Simulation summary

Compound, Space group, System, Theory, Computed band gap [eV]
orthorhombic HgSeTeZn, "I212121, orthorhombic", at 8 GPa, PBE0-1/3, 2.3
orthorhombic As3BiTi2, "Fmm2, orthorhombic", -, PBEsol, 0.0
cubic RuTeZr, "F-43m, cubic", -, SCAN+rVV10, 1.1
Nb2AuC, R-3m, -, r²SCAN+SOC, 0.0
tetragonal Ca3Se4Sn, "P4/mmm, tetragonal", "-2.4% (001) biaxial strain, out-of-plane dimension fixed", TASK, 0.7
tetragonal BaGaRh, "P4/nmm, tetragonal", -, PBEsol, 0.0
antifluorite K2Te, -, -, MN12-SX, 2.2
tetragonal CdMgSSe, "I41md, tetragonal", -, LDA, 0.4